Computed values

orthorhombic Zr2TiAg3Zn3In3 (No. 35) by DFT-PBEsol -> theoretical energy band gap 0.00 eV
cubic LaAgSn intermetallic (No. 216) by DFT-PBEsol -> theoretical energy band gap 0.00 eV
Li2InGaSe4 (I-4) by evGW0@r²SCAN -> theoretical energy band gap 3.51 eV
monoclinic cesium cobalt selenide CsCoSe2 (No. 12) by DD-RSH-CAM -> theoretical energy band gap 1.95 eV